First-principles data

PBEsol gives monoclinic (P21/c) HfO2 with Al on 12.5% of the cation sites and Ta on 12.5% of the cation sites (stress-free, one quasi-random Hf24Al4Ta4O64 cell) (remark: not checked against measurements) an energy above the polar orthorhombic phase (Pca2_1) of -69.3 meV per formula unit. HSE06 on r²SCAN+rVV10 geometries gives antipolar orthorhombic (Pbca) Hf0.5Zr0.5O2 with Ce on 3.12% of the cation sites (stress-free, one quasi-random Zr16Hf15CeO64 cell) (remark: not checked against measurements) an energy above the polar orthorhombic phase (Pca2_1) of -8.8 meV per formula unit. r²SCAN+rVV10 predicts that Y-doped monoclinic HfO2 (P21/c) with Y on 12.5% of cation sites and charge-compensating vacancies on 3.12% of O sites (stress-free, Hf28Y4O62 SQS supercell, one configuration) (remark: not checked against measurements) has an energy above the polar orthorhombic phase (Pca2_1) of -19.7 meV per formula unit. PBEsol predicts that tetragonal P42/nmc ZrO2 with Si substituting 3.12% of the cations (stress-free, Zr31SiO64 SQS supercell, one configuration) (remark: the same calculation in r2SCAN+rVV10 missed its lab check) has an energy above the polar orthorhombic phase (Pca2_1) of -13.6 meV per formula unit. r²SCAN+rVV10 predicts that P21/c-phase HfO2 doped with molybdenum (12.5% of cation sites), charge-balanced by cation vacancies (6.25% of cation sites) (stress-free, Hf26Mo4O64 SQS supercell, one configuration) (remark: not checked against measurements) has an energy above the polar orthorhombic phase (Pca2_1) of -46.7 meV per formula unit. r2SCAN gives charge-compensated Pb-doped tetragonal Hf0.5Zr0.5O2 (P42/nmc) with Pb on 3.12% of cation sites and vacancies on 1.56% of O sites (stress-free, Zr16Hf15PbO63 SQS supercell, one configuration) (remark: the same calculation in r2SCAN+rVV10 missed its lab check; the tetragonal cell has distorted in this method) an energy above the polar orthorhombic phase (Pca2_1) of 46.3 meV per formula unit. HSE06 on r²SCAN+rVV10 geometries gives Pbca ZrO2 doped with Mo on 12.5% of cation sites, charge-compensated by vacancies on 6.25% of cation sites (stress-free, Zr26Mo4O64 SQS supercell, one configuration) (remark: not checked against measurements) an energy above the polar orthorhombic phase (Pca2_1) of 43.4 meV per formula unit. r²SCAN+rVV10 gives monoclinic (P21/c) HfO2 with Sc on 12.5% of the cation sites and Nb on 12.5% of the cation sites (stress-free, one quasi-random Hf24Sc4Nb4O64 cell) (remark: not checked against measurements) an energy above the polar orthorhombic phase (Pca2_1) of -43.2 meV per formula unit. LDA gives charge-compensated La-doped tetragonal Hf0.5Zr0.5O2 (P42/nmc) with La on 12.5% of cation sites and vacancies on 3.12% of O sites (stress-free, Hf14Zr14La4O62 SQS supercell, one configuration) (remark: the same calculation in r2SCAN+rVV10 missed its lab check; the tetragonal cell is distorted, and is tetragonal only on average) an energy above the polar orthorhombic phase (Pca2_1) of -42.0 meV per formula unit. HSE06 on r²SCAN+rVV10 geometries predicts that tetragonal (P42/nmc) HfO2 with Gd on 3.12% of the cation sites and F on 1.56% of the anion sites (stress-free, one quasi-random Hf31GdO63F cell) (remark: the same calculation in r2SCAN+rVV10 missed its lab check) has an energy above the polar orthorhombic phase (Pca2_1) of 74.0 meV per formula unit. r2SCAN gives the antipolar Pbca phase of ZrO2 with Dy substituted on 6.25% of the cation sites and 1.56% of the O sites vacant for charge compensation (stress-free, Zr30Dy2O63 SQS supercell, one configuration) (remark: not checked against measurements) an energy above the polar orthorhombic phase (Pca2_1) of -5.2 meV per formula unit. r²SCAN+rVV10 predicts that ZrO2 in the antipolar Pbca structure, dual-substituted on the cation sublattice with 3.12% Lu and 3.12% Ta (stress-free, Zr30LuTaO64 SQS supercell, one configuration) (remark: not checked against measurements) has an energy above the polar orthorhombic phase (Pca2_1) of -14.4 meV per formula unit.